First-principles data

clean amorphous InGaZnO4 surface, O atom (bonded to H and C, and to Zn of the surface; donating an H bond to O) of intact adsorbed EtOH, adsorption density 0.86 nm⁻² by HSE06 ΔSCF on r²SCAN+rVV10 geometries (remark: not checked against measurements; one small patch, and a learned potential made the glass) → core-level O 1s binding-energy shift (relative to O bonded to H and C in gaseous EtOH) 0.19 eV